harmonic transition-state theory on optB88-vdW//rev-vdW-DF2 predicts that RuO4(ads) → RuO3(ads) + O(ads) on Ru(10-15) at a CO precoverage of 8.9 nm⁻² (slab area 1.35 × 10⁻¹⁴ cm² per cell) (remark: the same calculation in rev-vdW-DF2 missed its lab check on clean surfaces' barriers; the barrier may be too high, as the path starts above the reactants' lowest state; the layer rearranges into a higher form than its reference, and a lower one may exist; the search may have missed a lower arrangement of the layer; the saddle is mainly another motion than the bond's breaking; may be too fast, as any rise to the separated fragments isn't counted) has a log10 of the reaction probability per collision from the gas (300 °C, if the layer doesn't block it) of 0.0. harmonic transition-state theory on rev-vdW-DF2 predicts that MoO2F2(ads) → MoO2F(ads) + F(ads) on Mo(110) at a NH precoverage of 10.7 nm⁻² (slab area 1.12 × 10⁻¹⁴ cm² per cell) (remark: this method missed its lab check on clean surfaces' barriers; the barrier may be too high, as the path starts above the reactants' lowest state; the layer rearranges into a higher form than its reference, and a lower one may exist; may be too fast, as any rise to the separated fragments isn't counted) has a log10 of the reaction probability per collision from the gas (300 °C, if the layer doesn't block it) of 0.0.